| formula | space group | theory | Ag-site bond length averaged over the 12 nearest neighbours [Å] |
|---|---|---|---|
| Ag10Mn | C2/m | GGA-PBEsol | 2.856 |
| TaAg5 | C2/m | r²SCAN | 2.900 |
| Ag11Mn3 | C2/m | GGA-PBEsol | 2.838 |
| Ag3Pd4Ta2 | C2/m | GGA-PBEsol | 2.809 |
| Zn2Ag9 | C2/m | r²SCAN | 2.872 |
| Co6Rh3AgRu4 | Pm | GGA-PBEsol | 2.680 |
| SnAgNi4 | C2/m | GGA-PBEsol | 2.635 |